compound	space group	functional	mean atomic volume [Å³/atom]
Tl$_4$KS$_2$I	I4/mcm, no. 140	r2SCAN+rVV10	30.3
YNaN	P4/nmm, no. 129	DFT-PBEsol	20.7
SnPdNa	Pnma, no. 62	DFT (r2SCAN)	21.8
In$_2$GeSiO$_6$	C2, no. 5	hybrid DFT (HSE06)	13.4
IrBe2	I4/mmm	DFT (r2SCAN)	10.1
SrZnS$_4$C$_4$N$_4$	C2, no. 5	DFT (r2SCAN)	21.3
Sr3Mg3CuHg2	P-62m	DFT (r2SCAN)	28.2
NbBi$_2$LiO$_6$	R3, no. 146	DFT (r2SCAN)	13.4
MoLi$_3$O$_4$	P$\bar{1}$, no. 2	DFT (r2SCAN)	9.0
Sn$_2$RhCa	Cmcm, no. 63	DFT (r2SCAN)	22.2
ZnNiNbLi	F$\bar{4}$3m, no. 216	DFT-PBE	13.2
LaCsGeTe$_4$	P2$_1$, no. 4	DFT (r2SCAN)	40.6